DFT results

aqueous [NiCl3(OH)(H2O)]²⁻, distorted trigonal bipyramidal, triplet
functional: B3LYP-D4/C-PCM with no outer waters
remark: a species may have a lower form
O-H bond length of the most positive H: 0.973 Å
zero-point energy: 102.7 kJ/mol
coordination number of Ni: 5

aqueous [Al(C2O4)(OH)(H2O)3], octahedral, singlet, ligand bound by 2 carboxyl O; ligand, in any protonation state: oxalate
functional: B3LYP-D4/C-PCM with no outer waters
O-H bond length of the most positive H: 0.972 Å
zero-point energy: 304.9 kJ/mol
coordination number of Al: 6